Simulation summary

Within PBE0-D3(BJ)//ωB97X-D3(BJ), the gas-phase ion-pair formation e⁻ + S(OH)(OEt) → S(OEt)⁺ + OH⁻ + e⁻ (remark: not checked against measurements) is found to have a thermodynamic energy threshold E_thr at 0 K of 10.06 eV.

the ionizing collision of an electron with a free ZnBr molecule yielding Zn + Br⁺ + 2e was studied in r2SCAN-D4//ωB97X-D3(BJ) (remark: not checked against measurements), where its thermodynamic energy threshold E_thr at 0 K equals 13.70 eV.

the gas-phase dissociative ionization e⁻ + MoCp2F2 → MoCpF2 + Cp⁺ + 2 e⁻ was studied in r2SCAN-D4//ωB97X-D3(BJ) (remark: not checked against measurements; a ground state's spin is unsure), where its thermodynamic energy threshold E_thr at 0 K equals 10.65 eV.

Within PBE0-D3(BJ)//ωB97X-D3(BJ), the gas-phase dissociative ionization e⁻ + HfF4(SMe2) → HfF4⁺ + Me2S + 2 e⁻ (remark: not checked against measurements) is found to have a thermodynamic energy threshold E_thr at 0 K of 14.62 eV.

Within ωB97M-V//ωB97X-D3(BJ), the gas-phase dissociative ionization e⁻ + SiH2(iBu) → SiH2⁺ + iBu + 2 e⁻ (remark: not checked against measurements) is found to have a thermodynamic energy threshold E_thr at 0 K of 11.57 eV.

the gas-phase ion-pair formation e⁻ + SnF3Br → SnF2Br⁺ + F⁻ + e⁻ was studied in ωB97M-V//ωB97X-D3(BJ) (remark: not checked against measurements), where its thermodynamic energy threshold E_thr at 0 K equals 10.50 eV.

the gas-phase dissociative electron attachment e⁻ + InMe(dmae) → In(dmae) + CH3⁻ (dmae: 2-dimethylaminoethoxo) was studied in PBE0-D3(BJ)//ωB97X-D3(BJ) (remark: not checked against measurements), where its thermodynamic energy threshold E_thr at 0 K equals 0.85 eV.

the gas-phase dissociative ionization e⁻ + SnCl4(thf) → SnCl3(thf)⁺ + Cl + 2 e⁻ (thf: tetrahydrofuran) was studied in r2SCAN-D4//ωB97X-D3(BJ) (remark: not checked against measurements), where its thermodynamic energy threshold E_thr at 0 K equals 10.21 eV.

the gas-phase ion-pair dissociation e⁻ + ZnClI → ZnCl⁺ + I⁻ + e⁻ was studied in ωB97M-V//ωB97X-D3(BJ) (remark: not checked against measurements), where its thermodynamic energy threshold E_thr at 0 K equals 9.14 eV.

electron-impact dissociative attachment of ZrHF3 gas forming ZrHF2 and F⁻ was studied in PBE0-D3(BJ)//ωB97X-D3(BJ) (remark: not checked against measurements), where its thermodynamic energy threshold E_thr at 0 K equals 3.48 eV.

the polar dissociation of an isolated GaH3(PH3) molecule to GaH3⁻ and PH3⁺ by electron impact was studied in CCSD(T)//ωB97X-D3(BJ) (remark: not checked against measurements), where its thermodynamic energy threshold E_thr at 0 K equals 9.98 eV.

the Al⁺ + NCO + 2e⁻ product channel in the electron ionization of gas-phase Al(NCO) was studied in PBE0-D3(BJ)//ωB97X-D3(BJ) (remark: not checked against measurements), where its thermodynamic energy threshold E_thr at 0 K equals 11.27 eV.

the gas-phase dissociative ionization e⁻ + BCl3(NHMe2) → BCl3 + HNMe2⁺ + 2 e⁻ was studied in CCSD(T)//ωB97X-D3(BJ) (remark: not checked against measurements), where its thermodynamic energy threshold E_thr at 0 K equals 9.73 eV.

Within PBE0-D3(BJ)//ωB97X-D3(BJ), the gas-phase ion-pair formation e⁻ + SnMe3(CF3) → SnMe2(CF3)⁺ + CH3⁻ + e⁻ (remark: not checked against measurements) is found to have a thermodynamic energy threshold E_thr at 0 K of 10.08 eV.

the gas-phase ion-pair formation e⁻ + SiH(vinyl) → SiH⁺ + C2H3⁻ + e⁻ was studied in r2SCAN-D4//ωB97X-D3(BJ) (remark: not checked against measurements), where its thermodynamic energy threshold E_thr at 0 K equals 11.12 eV.

Within ωB97M-V//ωB97X-D3(BJ), the gas-phase dissociative electron attachment e⁻ + Si(NMe2)2(OMe) → Si(NMe2)2 + OCH3⁻ (remark: not checked against measurements) is found to have a thermodynamic energy threshold E_thr at 0 K of 1.27 eV.

Within PBE0-D3(BJ)//ωB97X-D3(BJ), the gas-phase dissociative electron attachment e⁻ + ZrCp(OH)3 → Zr(OH)3 + Cp⁻ (remark: not checked against measurements) is found to have a thermodynamic energy threshold E_thr at 0 K of 2.12 eV.

the gas-phase dissociative electron attachment e⁻ + ZrCpF2 → ZrCpF⁻ + F was studied in B2GP-PLYP-D3(BJ)//ωB97X-D3(BJ) (remark: not checked against measurements; a ground state's spin is unsure), where its thermodynamic energy threshold E_thr at 0 K equals 6.20 eV.

the gas-phase dissociative ionization e⁻ + SnMeEt → SnEt + CH3⁺ + 2 e⁻ was studied in ωB97M-V//ωB97X-D3(BJ) (remark: not checked against measurements), where its thermodynamic energy threshold E_thr at 0 K equals 12.12 eV.

Within B2GP-PLYP-D3(BJ)//ωB97X-D3(BJ), the polar dissociation of an isolated H2CN molecule to CH2⁻ and N⁺ by electron impact (parent molecule: methaniminyl radical) (remark: not checked against measurements) is found to have a thermodynamic energy threshold E_thr at 0 K of 20.24 eV.

the ionizing collision of an electron with a free LiCl molecule yielding Li + Cl⁺ + 2e was studied in r2SCAN-D4//ωB97X-D3(BJ) (remark: not checked against measurements), where its thermodynamic energy threshold E_thr at 0 K equals 17.75 eV.

Within r2SCAN-D4//ωB97X-D3(BJ), the gas-phase ion-pair dissociation e⁻ + MoOF → MoO⁺ + F⁻ + e⁻ (remark: not checked against measurements; a ground state's spin is unsure) is found to have a thermodynamic energy threshold E_thr at 0 K of 10.39 eV.

Within ωB97M-V//ωB97X-D3(BJ), the gas-phase ion-pair formation e⁻ + Si(SiH3)F → SiF⁺ + SiH3⁻ + e⁻ (remark: not checked against measurements) is found to have a thermodynamic energy threshold E_thr at 0 K of 8.16 eV.

Within r2SCAN-D4//ωB97X-D3(BJ), the gas-phase dissociative electron attachment e⁻ + iPr → CMe2 + H⁻ (parent molecule: isopropyl radical) (remark: not checked against measurements; a ground state's spin is unsure) is found to have a thermodynamic energy threshold E_thr at 0 K of 3.93 eV.

Within B2GP-PLYP-D3(BJ)//ωB97X-D3(BJ), the gas-phase dissociative ionization e⁻ + Hf(NMe2)2 → Hf(NMe2)⁺ + NMe2 + 2 e⁻ (remark: not checked against measurements) is found to have a thermodynamic energy threshold E_thr at 0 K of 9.82 eV.

Within r2SCAN-D4//ωB97X-D3(BJ), the gas-phase dissociative ionization e⁻ + BH2F → BHF⁺ + H + 2 e⁻ (remark: not checked against measurements) is found to have a thermodynamic energy threshold E_thr at 0 K of 12.39 eV.

Within PBE0-D3(BJ)//ωB97X-D3(BJ), dissociative ionization of gas-phase IrCl3(OH) by electron impact to give IrCl2(OH)⁺ + Cl + 2e⁻ (remark: not checked against measurements) is found to have a thermodynamic energy threshold E_thr at 0 K of 11.53 eV.

the gas-phase reaction e + MoO2H → MoO2 + H⁺ + 2e was studied in ωB97M-V//ωB97X-D3(BJ) (remark: not checked against measurements), where its thermodynamic energy threshold E_thr at 0 K equals 16.48 eV.

the gas-phase dissociative ionization e⁻ + YI3 → YI2⁺ + I + 2 e⁻ was studied in r2SCAN-D4//ωB97X-D3(BJ) (remark: not checked against measurements), where its thermodynamic energy threshold E_thr at 0 K equals 10.30 eV.

the gas-phase dissociative ionization e⁻ + TiPhCl3 → TiPhCl2 + Cl⁺ + 2 e⁻ was studied in ωB97M-V//ωB97X-D3(BJ) (remark: not checked against measurements), where its thermodynamic energy threshold E_thr at 0 K equals 16.96 eV.

the gas-phase dissociative electron attachment e⁻ + AlMe(iBu) → AlMe + iBu⁻ was studied in ωB97M-V//ωB97X-D3(BJ) (remark: not checked against measurements), where its thermodynamic energy threshold E_thr at 0 K equals 1.52 eV.

the gas-phase ion-pair dissociation e⁻ + IrCl3Br → IrCl2Br⁺ + Cl⁻ + e⁻ was studied in r2SCAN-D4//ωB97X-D3(BJ) (remark: not checked against measurements; a ground state's spin is unsure), where its thermodynamic energy threshold E_thr at 0 K equals 8.15 eV.